r2SCAN meta-GGA gives a neutral zinc vacancy in intermetallic Hf3AuCu2Zn3 (P31m) (27-atom simulation cell, with respect to the elemental phases) a defect formation energy of 2.09 eV.